Simulation summary

According to HISS, Ni on Si's site near the interface of pseudomorphic Si0.75Ge0.25 on Si(001) (Si side of interface 1, 1.9 Å in, site bound to 4 Si) (remark: one site in one model) has a transition level above valence band of Si0.75Ge0.25 (0/-1) of 0.46 eV and a transition level above valence band of Si0.75Ge0.25 (-1/-2) of 0.87 eV.
At the r²SCAN level, P_Si–H near the interface of HfO₂/SiO₂ on Si₀.₇₅Ge₀.₂₅(001) biaxially strained to Si (2.1 Å into the Si₀.₇₅Ge₀.₂₅ from interface 1, its upper (001) face against SiO₂) (remark: one site in one model; one charge is only metastable; includes a wider rearrangement of the stack; its depth differs with its charge; the same calculation in HSE06 missed its lab check) shows a transition level above valence band of Si0.75Ge0.25 (+1/0) of -0.93 eV.
According to HSE06, a Si dangling bond (backed by two Si and one Ge, a model of the Pb1 centre) with added O near the interface of SiO₂ on Si₀.₇₅Ge₀.₂₅(001) pseudomorphic to Si (distance from interface 1 into the Si₀.₇₅Ge₀.₂₅: 1.0 Å) (remark: one site in one model; one charge is only metastable; a lower structure may be missing; the passivant also bonds to other atoms; its rebonding leaves an atom further out short of a bond; its depth differs with its charge; this method missed its lab check) has a transition level above valence band of Si0.75Ge0.25 (+1/0) of -0.02 eV.